Calculated properties

## monoclinic C6H3Cl2OTl [P2_1/c, no. 14]
r²SCAN+rVV10 shifted to the HSE06 gap results
principal refractive index at 589 nm (23° from a): 1.77
principal refractive index at 589 nm (axis inclined 28° to c): 2.05
index of refraction for b-polarized light (589 nm): 2.18